| Compound | Space group | Method | Result |
|---|---|---|---|
| Ba4HfP4 | P-43n | r2SCAN+rVV10 | occupation n_5p per Ba atom 6.0; occupied Ba 5p band centre relative to the VBM -12.89 eV; occupation n_5d per Hf atom 3.1; occupation n_3p per P atom 4.6; occupied P 3p band centre relative to the VBM -1.10 eV |
| Rb3CaHg2F9 | P-3m1 | r2SCAN meta-GGA | occupation n_4p per Rb atom 6.0; occupied Rb 4p band centre relative to the VBM -8.73 eV; occupation n_5d per Hg atom 9.9; occupied Hg 5d band centre relative to the VBM -3.96 eV; occupation n_2p per F atom 5.8; occupied F 2p band centre relative to the VBM -2.42 eV |
| CrTi(PO4)2 | P1 | r2SCAN+U | occupation n_2p per O atom 5.0; occupied O 2p band centre relative to the VBM -5.50 eV |
| Cs2KSbCl6 | P21/c | r2SCAN+rVV10 | occupation n_5p per Sb atom 1.9; occupation n_3p per Cl atom 5.6; occupied Cl 3p band centre relative to the VBM -2.10 eV |
| C16H18ClN3O | P-1 | r2SCAN+rVV10 | occupation n_2p per N atom 3.4; occupied N 2p band centre relative to the VBM -5.68 eV; occupation n_3p per Cl atom 5.1; occupied Cl 3p band centre relative to the VBM -3.69 eV |
| TaNb2Sn | P42/mmc | r2SCAN meta-GGA | occupation n_5p per Sn atom 2.9; band center ε_5p − EF of occupied Sn states -3.30 eV |
| BaScBi3 | Pbcm | r2SCAN+rVV10 | occupation n_6p per Bi atom 3.8; band center ε_6p − EF of occupied Bi states -2.04 eV |
| Ag3Zn3Al2 | C2/m | r2SCAN meta-GGA | occupation n_4d per Ag atom 9.8; band center ε_4d − EF of occupied Ag states -5.73 eV; occupation n_3d per Zn atom 10; band center ε_3d − EF of occupied Zn states -7.99 eV; occupation n_3p per Al atom 2.9; band center ε_3p − EF of occupied Al states -4.09 eV |
| ZrRuGe2 | Pbam | r2SCAN meta-GGA | occupation n_4p per Ge atom 2.7; band center ε_4p − EF of occupied Ge states -3.81 eV |
| BaAlSn3 | I4mm | r2SCAN meta-GGA | occupation n_5p per Ba atom 6.0; band center ε_5p − EF of occupied Ba states -14.46 eV; occupation n_3p per Al atom 2.3; band center ε_3p − EF of occupied Al states -3.71 eV; occupation n_5s per Sn atom 1.5; band center ε_5s − EF of occupied Sn states -7.35 eV |
| MgTiW(PO4)3 | Cc | r2SCAN+U | occupation n_3d per Ti atom 2.1; occupied Ti 3d band centre relative to the VBM -3.50 eV; occupation n_5d per W atom 3.5; occupied W 5d band centre relative to the VBM -5.09 eV; occupation n_3p per P atom 1.0; occupied P 3p band centre relative to the VBM -7.87 eV |
| La6GeSe2S3 | C2/m | r2SCAN+rVV10 | occupation n_5d per La atom 2.0; occupation n_4f per La atom 0.2; band center ε_4f − EF of occupied La states -2.33 eV; occupation n_4s per Ge atom 1.3; band center ε_4s − EF of occupied Ge states -7.74 eV; occupation n_4p per Ge atom 2.9 |